Calculated properties

compound & space group & case & method & remark & result \\
\hline
Zn4Ir2Ca & I4/mmm & (101) facet, 8.2 Å film & LDA & - & vacuum work function 4.18 eV \\
Al7Ga7O12F2 & P-1 & close pair & r²SCAN & doubtful & pair association energy (negative favors association) -0.118 eV \\
ZnK2Rb2P2 & R3m & - & PET-MAD-S 1.6 (machine-learned potential) & - & enthalpy of formation -0.52 eV/atom \\
Ag6SiSO8 & I41/amd & - & HSE06 & - & enthalpy of formation -0.99 eV/atom \\